Calculated properties

Ti3Sn in Fm-3m
functional: r²SCAN
E_f: -0.27 eV per atom

Cu3Au3Sn2 in R-3m
functional: GGA-PBEsol
E_f: 0.04 eV per atom

TaNbMo2C2 in P3m1
functional: GGA-PBEsol
E_f: -0.41 eV per atom

B2NP in P-6m2
functional: r2SCAN+rVV10
E_f: 0.07 eV per atom